Calculated properties

LAK predicts that Al$_{2}$Cu$_{3}$S$_{6}$ [#146] (remark: doubtful: it includes the strain energy of another functional's geometry) has a ΔE$_{f}$ of -0.7 eV per atom.
PBE gives ReMoO6 [P4/mmm] (remark: doubtful) a ΔE$_{f}$ of -1.8 eV per atom.
LDA predicts that PbSi$_{7}$ [#6] (remark: doubtful: it includes the strain energy of another functional's geometry) has a ΔE$_{f}$ of 0.2 eV per atom.
MACE-MPA-0 (machine-learned potential) gives corundum-type In2O3 [R-3c] a ΔE$_{f}$ of -1.7 eV per atom. Experimentally, it has a formation enthalpy of -925.92 kJ/mol (α, 298 K).
PBEsol predicts that AlInPSb [#25] has a ΔE$_{f}$ of -0.2 eV per atom.
rev-vdW-DF2 predicts that Hf$_{3}$Si$_{3}$C$_{4}$Ge$_{2}$ [#156] has a ΔE$_{f}$ of 0.0 eV per atom.
PBE+D3(BJ) predicts that CrBr$_{2}$ [#12] (remark: not the ground state) has a ΔE$_{f}$ of -0.8 eV per atom. In the lab, it shows a formation enthalpy of -302.1 kJ/mol (monoclinic, 298 K).
MS2 gives SnMg$_{3}$Se$_{2}$Te$_{2}$ [#47] a ΔE$_{f}$ of -0.8 eV per atom.
PET-OMat-S (machine-learned potential) gives Ni$_{5}$CoMn$_{2}$ [#47] a ΔE$_{f}$ of -0.1 eV per atom.
PBEsol gives HgNdMgNa [#216] (remark: not the ground state) a ΔE$_{f}$ of -0.1 eV per atom.
PBE predicts that Co$_{3}$LiC [#221] has a ΔE$_{f}$ of 0.1 eV per atom.
PET-OMat-S (machine-learned potential) predicts that Ge1 Nb1 Si5 W2 [Cm] has a ΔE$_{f}$ of -0.3 eV per atom.
PET-OMAD-S (machine-learned potential) predicts that In2TeS [P4/mmm] has a ΔE$_{f}$ of -0.3 eV per atom.
r2SCAN gives TaHfN [#6] a ΔE$_{f}$ of -1.2 eV per atom.
PBE gives L10 NiFe a ΔE$_{f}$ of -0.1 eV per atom.
PW91 gives In$_{2}$CuAgPt$_{4}$ [#123] (remark: doubtful: it includes the strain energy of another functional's geometry) a ΔE$_{f}$ of -0.3 eV per atom.